First-principles data

[r2SCAN+U and HSE06] MnFe(PO4)2 (Pmn21) (remark: signs depend on the cell's orientation): piezoelectric stress coefficient (e15) = 0.03 C/m², piezoelectric stress coefficient (e24) = 0.02 C/m², piezoelectric stress coefficient (e31) = 0.76 C/m², piezoelectric stress coefficient (e32) = 0.60 C/m², piezoelectric stress coefficient (e33) = 0.44 C/m²
[DFT-r2SCAN] ZnGa2SeS3 (P1) (remark: signs depend on the cell's orientation): piezoelectric stress coefficient (e21) = 0.01 C/m², piezoelectric stress coefficient (e22) = 0.02 C/m², piezoelectric stress coefficient (e23) = 0.01 C/m², piezoelectric stress coefficient (e24) = 0.00 C/m², piezoelectric stress coefficient (e25) = -0.09 C/m², piezoelectric stress coefficient (e26) = 0.01 C/m²
[r2SCAN and HSE06] dysprosium iron gallium sulfide (Dy3FeGaS7) (P63) (remark: signs depend on the cell's orientation): piezoelectric stress coefficient (e14) = 0.00 C/m², piezoelectric stress coefficient (e15) = -0.15 C/m², piezoelectric stress coefficient (e31) = 0.00 C/m², piezoelectric stress coefficient (e33) = 1.00 C/m²
[r2SCAN+rVV10 and r2SCAN] cubic sodium selenoantimonate (I-43m) (remark: signs depend on the cell's orientation): piezoelectric stress coefficient (e14) = -0.75 C/m²
[r2SCAN+rVV10 and r2SCAN] cadmium zinc telluride (CdZnTe2) (Cm) (remark: signs depend on the cell's orientation): piezoelectric stress coefficient (e11) = 0.05 C/m², piezoelectric stress coefficient (e12) = -0.01 C/m², piezoelectric stress coefficient (e13) = -0.02 C/m², piezoelectric stress coefficient (e15) = 0.02 C/m², piezoelectric stress coefficient (e24) = -0.03 C/m², piezoelectric stress coefficient (e26) = -0.01 C/m²
[DFT-r2SCAN] calcium zinc oxide (CaZn3O4) (Cm) (remark: signs depend on the cell's orientation): piezoelectric stress coefficient (e31) = -0.78 C/m², piezoelectric stress coefficient (e32) = 0.25 C/m², piezoelectric stress coefficient (e33) = 0.22 C/m², piezoelectric stress coefficient (e35) = 0.01 C/m²
[DFT-r2SCAN] SrBe3O4 (P-62c) (remark: signs depend on the cell's orientation): piezoelectric stress coefficient (e11) = 0.09 C/m²
[r2SCAN+U and HSE06] CuCoP2O7 (P1) (remark: signs depend on the cell's orientation): piezoelectric stress coefficient (e31) = 0.27 C/m², piezoelectric stress coefficient (e32) = -0.93 C/m², piezoelectric stress coefficient (e33) = 0.78 C/m², piezoelectric stress coefficient (e34) = -0.02 C/m², piezoelectric stress coefficient (e35) = 0.11 C/m², piezoelectric stress coefficient (e36) = -0.70 C/m²
[DFT-r2SCAN] kesterite-type CZTS (remark: signs depend on the cell's orientation): piezoelectric stress coefficient (e14) = -0.17 C/m², piezoelectric stress coefficient (e15) = -0.04 C/m², piezoelectric stress coefficient (e31) = -0.03 C/m², piezoelectric stress coefficient (e36) = -0.21 C/m²
[r2SCAN+U and HSE06] huntite-type lanthanum iron borate (remark: signs depend on the cell's orientation): piezoelectric stress coefficient (e11) = 1.15 C/m², piezoelectric stress coefficient (e14) = -0.36 C/m²
[DFT-r2SCAN] Cs2Al2As2O7 (Imm2) (remark: signs depend on the cell's orientation): piezoelectric stress coefficient (e15) = -0.28 C/m², piezoelectric stress coefficient (e24) = -0.11 C/m², piezoelectric stress coefficient (e31) = -0.32 C/m², piezoelectric stress coefficient (e32) = -0.15 C/m², piezoelectric stress coefficient (e33) = 0.38 C/m²
[DFT-r2SCAN] bismuth indate (BiInO3) (R3c) (remark: signs depend on the cell's orientation): piezoelectric stress coefficient (e15) = 2.18 C/m², piezoelectric stress coefficient (e22) = 1.91 C/m², piezoelectric stress coefficient (e31) = 2.75 C/m², piezoelectric stress coefficient (e33) = 2.01 C/m²
[DFT-r2SCAN] ABW-type LiZnPO4·H2O (remark: signs depend on the cell's orientation): piezoelectric stress coefficient (e15) = -0.08 C/m², piezoelectric stress coefficient (e24) = -0.11 C/m², piezoelectric stress coefficient (e31) = -0.09 C/m², piezoelectric stress coefficient (e32) = 0.04 C/m², piezoelectric stress coefficient (e33) = 0.40 C/m²
[DFT-r2SCAN] scandium gold germanide (ScAuGe) (F-43m) (remark: signs depend on the cell's orientation): piezoelectric stress coefficient (e14) = 0.52 C/m²
[DFT-r2SCAN] Li3P7 (P212121) (remark: signs depend on the cell's orientation): piezoelectric stress coefficient (e14) = 0.11 C/m², piezoelectric stress coefficient (e25) = 0.13 C/m², piezoelectric stress coefficient (e36) = 0.14 C/m²
[DFT-r2SCAN] BaSrSi4O4N4 (P1) (remark: signs depend on the cell's orientation): piezoelectric stress coefficient (e11) = 0.01 C/m², piezoelectric stress coefficient (e12) = -0.04 C/m², piezoelectric stress coefficient (e13) = 0.06 C/m², piezoelectric stress coefficient (e14) = 0.00 C/m², piezoelectric stress coefficient (e15) = -0.11 C/m², piezoelectric stress coefficient (e16) = 0.10 C/m²
[DFT-r2SCAN] SrCa3Sn2 intermetallic (Pmc21) (remark: signs depend on the cell's orientation): piezoelectric stress coefficient (e15) = 0.16 C/m², piezoelectric stress coefficient (e24) = -0.12 C/m², piezoelectric stress coefficient (e31) = 0.02 C/m², piezoelectric stress coefficient (e32) = -0.17 C/m², piezoelectric stress coefficient (e33) = 0.15 C/m²
[DFT-r2SCAN] potassium bismuth copper sulfide (KBi2CuS4) (Cmc21) (remark: signs depend on the cell's orientation): piezoelectric stress coefficient (e15) = 0.35 C/m², piezoelectric stress coefficient (e24) = 0.03 C/m², piezoelectric stress coefficient (e31) = 0.80 C/m², piezoelectric stress coefficient (e32) = 1.39 C/m², piezoelectric stress coefficient (e33) = 2.10 C/m²
[DFT-r2SCAN] CaZrSi2O7 (C2) (remark: signs depend on the cell's orientation): piezoelectric stress coefficient (e14) = 0.59 C/m², piezoelectric stress coefficient (e16) = 0.43 C/m², piezoelectric stress coefficient (e21) = 0.05 C/m², piezoelectric stress coefficient (e22) = -0.12 C/m², piezoelectric stress coefficient (e23) = -0.25 C/m², piezoelectric stress coefficient (e25) = 0.07 C/m²
[r2SCAN+U and HSE06] NaDyNiWO6 (P21) (remark: signs depend on the cell's orientation): piezoelectric stress coefficient (e14) = 0.05 C/m², piezoelectric stress coefficient (e16) = 0.21 C/m², piezoelectric stress coefficient (e21) = 0.54 C/m², piezoelectric stress coefficient (e22) = 0.46 C/m², piezoelectric stress coefficient (e23) = 0.40 C/m², piezoelectric stress coefficient (e25) = -0.15 C/m²
[r2SCAN+rVV10 and r2SCAN] barium trisulfide (BaS3) (P21212) (remark: signs depend on the cell's orientation): piezoelectric stress coefficient (e14) = 0.06 C/m², piezoelectric stress coefficient (e25) = 0.05 C/m², piezoelectric stress coefficient (e36) = 0.01 C/m²
[r2SCAN+rVV10 and r2SCAN] silver magnesium tin selenide (Ag2MgSnSe4) (I-42m) (remark: signs depend on the cell's orientation): piezoelectric stress coefficient (e14) = -0.24 C/m², piezoelectric stress coefficient (e36) = -0.22 C/m²
[r2SCAN and HSE06] Cu2VO3(PO4) (Cm) (remark: signs depend on the cell's orientation): piezoelectric stress coefficient (e11) = -0.11 C/m², piezoelectric stress coefficient (e12) = -0.20 C/m², piezoelectric stress coefficient (e13) = -0.16 C/m², piezoelectric stress coefficient (e15) = -0.11 C/m², piezoelectric stress coefficient (e24) = 0.01 C/m², piezoelectric stress coefficient (e26) = -0.13 C/m²
[r2SCAN+rVV10 and r2SCAN] SrCaP2 (P-62m) (remark: signs depend on the cell's orientation): piezoelectric stress coefficient (e11) = -0.10 C/m²
[r2SCAN+U and HSE06] scandium aluminum vanadium oxide (ScAlV2O6) (P1) (remark: signs depend on the cell's orientation): piezoelectric stress coefficient (e11) = 0.42 C/m², piezoelectric stress coefficient (e12) = -0.40 C/m², piezoelectric stress coefficient (e13) = -0.11 C/m², piezoelectric stress coefficient (e14) = 0.36 C/m², piezoelectric stress coefficient (e15) = 0.45 C/m², piezoelectric stress coefficient (e16) = -0.35 C/m²
[DFT-r2SCAN] Ag2CdSiSe2S2 (C2) (remark: signs depend on the cell's orientation): piezoelectric stress coefficient (e14) = -0.16 C/m², piezoelectric stress coefficient (e16) = 0.21 C/m², piezoelectric stress coefficient (e21) = 0.19 C/m², piezoelectric stress coefficient (e22) = -0.02 C/m², piezoelectric stress coefficient (e23) = -0.24 C/m², piezoelectric stress coefficient (e25) = -0.17 C/m²
[DFT-r2SCAN] ScGaO3 (P63cm) (remark: signs depend on the cell's orientation): piezoelectric stress coefficient (e15) = 0.08 C/m², piezoelectric stress coefficient (e31) = 0.02 C/m², piezoelectric stress coefficient (e33) = -0.57 C/m²
[DFT-r2SCAN] Cu2HgSiTe2S2 (C2) (remark: signs depend on the cell's orientation): piezoelectric stress coefficient (e34) = -0.11 C/m², piezoelectric stress coefficient (e36) = -0.31 C/m²
[r2SCAN+U and HSE06] nickel molybdenum oxide (Ni2Mo3O8) (P63mc) (remark: signs depend on the cell's orientation): piezoelectric stress coefficient (e15) = 0.55 C/m², piezoelectric stress coefficient (e31) = 0.21 C/m², piezoelectric stress coefficient (e33) = 0.18 C/m²
[r2SCAN+rVV10 and r2SCAN] P2TeS6 (R3) (remark: signs depend on the cell's orientation): piezoelectric stress coefficient (e11) = -0.06 C/m², piezoelectric stress coefficient (e14) = 0.22 C/m², piezoelectric stress coefficient (e15) = -0.10 C/m², piezoelectric stress coefficient (e22) = 1.01 C/m², piezoelectric stress coefficient (e31) = 0.01 C/m², piezoelectric stress coefficient (e33) = -0.07 C/m²
[r2SCAN and HSE06] gadolinium copper tin sulfide (Gd3CuSnS7) (P63) (remark: signs depend on the cell's orientation): piezoelectric stress coefficient (e14) = 0.06 C/m², piezoelectric stress coefficient (e15) = 0.17 C/m², piezoelectric stress coefficient (e31) = 0.13 C/m², piezoelectric stress coefficient (e33) = -1.00 C/m²
[r2SCAN+rVV10 and r2SCAN] MgAl2Se4 (I-42m) (remark: signs depend on the cell's orientation): piezoelectric stress coefficient (e14) = -0.17 C/m², piezoelectric stress coefficient (e36) = -0.18 C/m²